At the LDA level, antiperovskite Sr3SnO (space group Pm-3m) shows a formation energy from the elements of -1.7 eV atom⁻¹.

According to r2SCAN+rVV10, K2TaSBr5 (space group I4mm) has a formation energy from the elements of -1.7 eV atom⁻¹.

According to GGA-PBEsol, Ba2SrCa (space group Pmmm) has a formation energy from the elements of 0.0 eV atom⁻¹.

At the r2SCAN+rVV10 level, Cu2TeI2Br4 (space group P-1) shows a formation energy from the elements of -0.5 eV atom⁻¹.

According to HSE, ScAlPAs (space group R3m) has a formation energy from the elements of -0.9 eV atom⁻¹.

At the HSE level, Li4S3OH4 (space group Pm) shows a formation energy from the elements of -1.0 eV atom⁻¹.

At the LAK level, the Pt-Cu compound Pt7Cu (space group Fm-3m) (remark: doubtful: it includes the strain energy of another functional's geometry) shows a formation energy from the elements of -0.1 eV atom⁻¹.

According to RPA@PBEsol, HfRh2Cu (space group P4/mmm) (remark: doubtful: it includes the strain energy of another functional's geometry) has a formation energy from the elements of -0.7 eV atom⁻¹.

At the GGA-PBEsol level, Na2InBiIBr5 (space group P1) shows a formation energy from the elements of -1.1 eV atom⁻¹.

At the OFR2 level, FeCoB2 (space group Imm2) shows a formation energy from the elements of -0.2 eV atom⁻¹.

According to rVV10, Mo3WS4Se4 (space group P1) has a formation energy from the elements of -0.8 eV atom⁻¹.

At the PET-MAD-S 1.6 (machine-learned potential) level, Hg2MgSTe2 (space group Cm) shows a formation energy from the elements of -0.5 eV atom⁻¹.

At the optB88-vdW level, RuIrGa2 (space group Fm-3m) (remark: doubtful: it includes the strain energy of another functional's geometry) shows a formation energy from the elements of -0.3 eV atom⁻¹.

According to BLYP, Cu2ZnGeTe4 (space group I-4) has a formation energy from the elements of -0.3 eV atom⁻¹.

At the GGA-PBEsol level, Ag4ICl3 (space group Pm-3m) shows a formation energy from the elements of -0.4 eV atom⁻¹.

At the GGA-PBEsol level, the Ca-Ti-Ga compound CaTi2Ga4 (space group I4/mmm) shows a formation energy from the elements of -0.5 eV atom⁻¹.

According to HSE, the Ta-Pt-Ag compound TaPt2Ag (space group I4/mmm) has a formation energy from the elements of -0.5 eV atom⁻¹.

According to PET-OMAD-S (machine-learned potential), the Nb-Cu compound Nb3Cu (space group Cmmm) has a formation energy from the elements of 0.1 eV atom⁻¹.

At the r2SCAN+rVV10 level, the La-Cu-Al compound La2CuAl7 (space group P4mm) shows a formation energy from the elements of -0.5 eV atom⁻¹.

At the GGA-PBEsol level, Li4MgZn3As4 (space group P-43m) shows a formation energy from the elements of -0.5 eV atom⁻¹.

At the GGA-PBEsol level, Na3AlAsP (space group C2/m) shows a formation energy from the elements of -0.5 eV atom⁻¹.

According to r2SCAN+D3(BJ), AgGaSiSe4 (space group I-4) has a formation energy from the elements of -0.5 eV atom⁻¹.

At the rVV10 level, IrAuSn4 (space group P4/mmm) shows a formation energy from the elements of -0.2 eV atom⁻¹.

At the WC level, lead cadmium sulfide (PbCd3S4) (space group Cm) (remark: doubtful: it includes the strain energy of another functional's geometry) shows a formation energy from the elements of -0.5 eV atom⁻¹.

At the AM05 level, WMoAl2 (space group Pm) (remark: doubtful: it includes the strain energy of another functional's geometry) shows a formation energy from the elements of -0.1 eV atom⁻¹.

According to HSE, the Y-Pd-Ag compound Y2PdAg (space group P4/mmm) (remark: doubtful: it includes the strain energy of another functional's geometry) has a formation energy from the elements of -0.7 eV atom⁻¹.

According to r²SCAN, lanthanum niobium selenide (LaNbSe4) (space group I41/a) has a formation energy from the elements of -1.3 eV atom⁻¹.

At the r²SCAN level, potassium rubidium palladium oxide (K3RbPd2O4) (space group Cm) shows a formation energy from the elements of -1.2 eV atom⁻¹.

At the GGA-PBEsol level, Ag2PbGeCl6 (space group R3) shows a formation energy from the elements of -0.8 eV atom⁻¹.

According to r²SCAN, the Pt-In compound PtIn4 (space group Pm-3m) has a formation energy from the elements of -0.2 eV atom⁻¹.

According to r²SCAN, Al5NAs4 (space group Imm2) has a formation energy from the elements of -0.6 eV atom⁻¹.

According to optB86b-vdW, vanadium silicide (V5Si) (space group Cmmm) (remark: doubtful: it includes the strain energy of another functional's geometry) has a formation energy from the elements of -0.2 eV atom⁻¹.